Simulation summary

Ag2SiS3 (P21/c) / r²SCAN, quasi-harmonic to first order / r²SCAN orientation-averaged coefficient of linear thermal expansion at room temperature: 18.5 10⁻⁶/K / average Grüneisen parameter at room temperature (r2SCAN): 1.32 / constant-volume thermal pressure coefficient at room temperature from the r2SCAN functional: 2.24 MPa/K / linear thermal expansion coefficient along the a axis at room temperature (r2SCAN): 29.5 10⁻⁶/K / axial thermal expansivity along b at room temperature from r²SCAN: 24.4 10⁻⁶/K / r²SCAN linear thermal expansion coefficient αc at room temperature: 15.3 10⁻⁶/K
Fe3Ni2 (I4/mmm) / r²SCAN, quasi-harmonic to first order / r²SCAN orientation-averaged coefficient of linear thermal expansion at room temperature: 12.5 10⁻⁶/K / r²SCAN mean coefficient of linear thermal expansion (CLTE) between 300 and 1000 K: 13.4 10⁻⁶/K / average Grüneisen parameter at room temperature (r2SCAN): 2.00 / constant-volume thermal pressure coefficient at room temperature from the r2SCAN functional: 6.82 MPa/K
Hf8GeSi7 (P-1) / r²SCAN, quasi-harmonic to first order / r²SCAN orientation-averaged coefficient of linear thermal expansion at room temperature: 7.7 10⁻⁶/K / r²SCAN mean coefficient of linear thermal expansion (CLTE) between 300 and 1000 K: 8.36 10⁻⁶/K / average Grüneisen parameter at room temperature (r2SCAN): 1.63 / constant-volume thermal pressure coefficient at room temperature from the r2SCAN functional: 3.55 MPa/K
Ga₂MnSe₄ (I-42m) / r²SCAN, quasi-harmonic to first order / r²SCAN orientation-averaged coefficient of linear thermal expansion at room temperature: 7.8 10⁻⁶/K / r²SCAN mean coefficient of linear thermal expansion (CLTE) between 300 and 1000 K: 8.3 10⁻⁶/K / average Grüneisen parameter at room temperature (r2SCAN): 0.60 / constant-volume thermal pressure coefficient at room temperature from the r2SCAN functional: 0.95 MPa/K
MgO₈RaSi₂Sr₂ (P-3m1) / r²SCAN, quasi-harmonic to first order / r²SCAN orientation-averaged coefficient of linear thermal expansion at room temperature: 12.4 10⁻⁶/K / r²SCAN mean coefficient of linear thermal expansion (CLTE) between 300 and 1000 K: 13.7 10⁻⁶/K / average Grüneisen parameter at room temperature (r2SCAN): 1.73 / constant-volume thermal pressure coefficient at room temperature from the r2SCAN functional: 3.94 MPa/K
AlGa₃N₄ (Pm) / r²SCAN, quasi-harmonic to first order / r²SCAN orientation-averaged coefficient of linear thermal expansion at room temperature: 3.6 10⁻⁶/K / r²SCAN mean coefficient of linear thermal expansion (CLTE) between 300 and 1000 K: 5.3 10⁻⁶/K / average Grüneisen parameter at room temperature (r2SCAN): 0.85 / constant-volume thermal pressure coefficient at room temperature from the r2SCAN functional: 2.14 MPa/K
Ca₂Hf₇O₁₆ (R-3) / r²SCAN, quasi-harmonic to first order / r²SCAN orientation-averaged coefficient of linear thermal expansion at room temperature: 7.4 10⁻⁶/K / r²SCAN mean coefficient of linear thermal expansion (CLTE) between 300 and 1000 K: 8.6 10⁻⁶/K / average Grüneisen parameter at room temperature (r2SCAN): 1.61 / constant-volume thermal pressure coefficient at room temperature from the r2SCAN functional: 4.22 MPa/K
CGaNbSc (P-6m2) / r²SCAN, quasi-harmonic to first order / r²SCAN orientation-averaged coefficient of linear thermal expansion at room temperature: 7.1 10⁻⁶/K / r²SCAN mean coefficient of linear thermal expansion (CLTE) between 300 and 1000 K: 7.93 10⁻⁶/K / average Grüneisen parameter at room temperature (r2SCAN): 1.30 / constant-volume thermal pressure coefficient at room temperature from the r2SCAN functional: 2.92 MPa/K
Si₆TiW₂ (I4/mmm) / r²SCAN, quasi-harmonic to first order / r²SCAN orientation-averaged coefficient of linear thermal expansion at room temperature: 7.5 10⁻⁶/K / r²SCAN mean coefficient of linear thermal expansion (CLTE) between 300 and 1000 K: 8.4 10⁻⁶/K / average Grüneisen parameter at room temperature (r2SCAN): 1.68 / constant-volume thermal pressure coefficient at room temperature from the r2SCAN functional: 4.42 MPa/K
Nd₃S₄ (I4/mmm) / r²SCAN, quasi-harmonic to first order / r²SCAN orientation-averaged coefficient of linear thermal expansion at room temperature: 8.7 10⁻⁶/K / r²SCAN mean coefficient of linear thermal expansion (CLTE) between 300 and 1000 K: 9.2 10⁻⁶/K / average Grüneisen parameter at room temperature (r2SCAN): 1.272 / constant-volume thermal pressure coefficient at room temperature from the r2SCAN functional: 1.85 MPa/K [expt.: Nd3S4 (I-43d): linear thermal expansion coefficient 14.5 10⁻⁶/K]
Nd3Te4 (I-43d) / r²SCAN, quasi-harmonic to first order / r²SCAN orientation-averaged coefficient of linear thermal expansion at room temperature: 22.6 10⁻⁶/K / average Grüneisen parameter at room temperature (r2SCAN): 2.782 / constant-volume thermal pressure coefficient at room temperature from the r2SCAN functional: 3.68 MPa/K
AgCu₂PSe₄ (I-42m) / r²SCAN, quasi-harmonic to first order / r²SCAN orientation-averaged coefficient of linear thermal expansion at room temperature: 10.1 10⁻⁶/K / r²SCAN mean coefficient of linear thermal expansion (CLTE) between 300 and 1000 K: 10.8 10⁻⁶/K / average Grüneisen parameter at room temperature (r2SCAN): 1.09 / constant-volume thermal pressure coefficient at room temperature from the r2SCAN functional: 1.95 MPa/K / linear thermal expansion coefficient along the a axis at room temperature (r2SCAN): 16.9 10⁻⁶/K / axial thermal expansivity along b at room temperature from r²SCAN: 16.9 10⁻⁶/K
3C-SiC (F-43m) / r²SCAN, quasi-harmonic to first order / r²SCAN orientation-averaged coefficient of linear thermal expansion at room temperature: 2.46 10⁻⁶/K / r²SCAN mean coefficient of linear thermal expansion (CLTE) between 300 and 1000 K: 4.3 10⁻⁶/K / average Grüneisen parameter at room temperature (r2SCAN): 0.77 / constant-volume thermal pressure coefficient at room temperature from the r2SCAN functional: 1.64 MPa/K [expt.: linear thermal expansion coefficient 4.7 10⁻⁶/K (β); SiC (phase not stated): Grüneisen parameter 0.76 (300 K)]
WGeAs (C2/m) / r²SCAN, quasi-harmonic to first order / r²SCAN orientation-averaged coefficient of linear thermal expansion at room temperature: 6.5 10⁻⁶/K / r²SCAN mean coefficient of linear thermal expansion (CLTE) between 300 and 1000 K: 6.9 10⁻⁶/K / average Grüneisen parameter at room temperature (r2SCAN): 1.36 / constant-volume thermal pressure coefficient at room temperature from the r2SCAN functional: 3.12 MPa/K